- Ag2MgSiS4 (space group No. 82): DFT (PBEsol) calculated smallest direct gap 1.882 eV
- TiVSiC3 (space group No. 156), at 6 GPa: hybrid DFT (HSE06) lowest optical phonon at the zone centre (negative if imaginary) 107.5 cm⁻¹
- NbCaNO2 (space group No. 99): DFT (PBEsol) (remark: without LO-TO splitting) highest zone-center phonon frequency 836 cm-1
- Ba2InTaO6 (space group Fm-3m): GW (G0W0@HSE06) calculated band gap 6.4 eV
- PtCr5 (space group No. 65): MVS (remark: doubtful) net magnetic moment 0.7 μB/atom
- MnCrNb2 (space group No. 225), under uniaxial strain of -2% in the [001] direction: DFT (LDA) calculated band gap 0.0 eV
- SrGe4Se2S3 (space group No. 71): DFT (LDA) calculated band gap 0.6 eV
- Al7Cu (space group No. 225): PET-OMat-S (machine-learned potential) formation energy 0.0 eV/atom